crystal  symmetry  theory  bulk modulus K [GPa]
RbIF6  R-3  DFT (PBEsol)  11
HgPbO3  R3c  MACE-MPA-0 (machine-learned potential)  107